Simulation summary

When CsCl-type HfIr is calculated with LDA (VWN) (remark: doubtful), the density of electronic states g(E) within roughly 0.2 eV on either side of the Fermi level is 0.986 states/eV per atom and the average v$_{F}$ is 5.135 10⁵ m/s.
We ran PBEsol on NaKNbSe$_{2}$ (P3m1, No. 156) and found that its density of electronic states g(E) within roughly 0.2 eV on either side of the Fermi level is 0.514 states/eV per atom.
When NbTi$_{3}$Si$_{4}$ (Pmmm, No. 47) is calculated with PBE, the density of electronic states g(E) within roughly 0.2 eV on either side of the Fermi level is 0.560 states/eV per atom.
When KFeSSe (Cc, No. 9) (biaxial ε$_{∥}$ = +1.2%, (001) plane) is calculated with PBEsol (remark: not the ground state), the density of electronic states g(E) within roughly 0.2 eV on either side of the Fermi level is 0.471 states/eV per atom, the spin polarisation of the electronic states near the Fermi level is 39.53 %, the max. atomic spin moment m$_{s}$ is 2.255 Bohr magnetons, the strain energy is 0.946 meV per atom and the mean in-plane stress σ$_{∥}$ (positive = tensile) is 0.489 GPa.